Simulation summary

Within r2SCAN+rVV10, SnScBiO6 (space group #102) is found to have a density of 6.89 g/cm³, an energy above competing phases of 27 meV/atom and a cohesive energy of 5.12 eV/atom. orthorhombic yttrium molybdate (space group #60) was studied in r2SCAN, where its density equals 3.08 g/cm³, its energy above competing phases equals 8 meV/atom and its cohesive energy equals 6.20 eV/atom. Experiment gives Y2Mo3O12 (tetragonal, P-421m) a density of 4.79 g/cm³. Within r2SCAN+rVV10, MgTeO3 (space group R-3) is found to have a density of 4.54 g/cm³ and a cohesive energy of 4.51 eV/atom. molybdenite (molybdenum disulphide) (space group #194) was studied in rev-vdW-DF2, where its density equals 4.95 g/cm³ and its energy above competing phases equals -291 meV/atom. In the lab, MoS2 (P63/mmc) shows a density of 4.9 g/cm³ (given as specific gravity). W7VAlCa7Sr16O48 (space group #1) was studied in r2SCANh, where its density equals 5.88 g/cm³ and its energy above competing phases equals 30 meV/atom. Within revTPSS, Sc2Ti6C7 (space group C2/m) is found to have a density of 4.50 g/cm³ and a states at Fermi level of 0.31 per eV per atom. Within r2SCAN, Ir2FeMg (space group #123) is found to have a density of 13.65 g/cm³, a cohesive energy of 5.42 eV/atom and a states at Fermi level of 0.27 per eV per atom. Within r2SCAN, LaY2Ag3F12 (space group P3) is found to have a density of 5.96 g/cm³, an energy above competing phases of 9 meV/atom and a cohesive energy of 5.10 eV/atom. Within r2SCAN, ordered MoSe0.5S1.5 (space group #62) is found to have a density of 5.15 g/cm³, an energy above competing phases of 0 meV/atom and a cohesive energy of 4.70 eV/atom. PdTa6Te (space group #63) was studied in PBEsol, where its density equals 14.48 g/cm³, its energy above competing phases equals 76 meV/atom and its states at Fermi level equals 0.81 per eV per atom. Within r2SCAN+rVV10, Ga2PdCs (space group #166) is found to have a density of 5.73 g/cm³, an energy above competing phases of 77 meV/atom, a cohesive energy of 3.18 eV/atom and a states at Fermi level of 0.32 per eV per atom. MgSc2C (space group #194) was studied in r2SCAN, where its density equals 2.70 g/cm³, its energy above competing phases equals 8 meV/atom, its cohesive energy equals 4.79 eV/atom and its states at Fermi level equals 0.37 per eV per atom. Within r2SCAN+rVV10, Ga7In2Te9 (space group #12) is found to have a density of 4.98 g/cm³, an energy above competing phases of 29 meV/atom and a cohesive energy of 3.10 eV/atom. Within r2SCAN, BeNi4Ta (space group #160) is found to have a density of 10.66 g/cm³, an energy above competing phases of 49 meV/atom, a cohesive energy of 5.39 eV/atom and a states at Fermi level of 0.77 per eV per atom. Zn4Ni12Tm6C (space group #229) (non-spin-polarized) was studied in r2SCAN, where its density equals 10.05 g/cm³ and its states at Fermi level equals 0.351 per eV per atom. calcium thioaluminate (space group #97) was studied in r2SCAN, where its density equals 2.39 g/cm³, its energy above competing phases equals 41 meV/atom and its cohesive energy equals 4.61 eV/atom.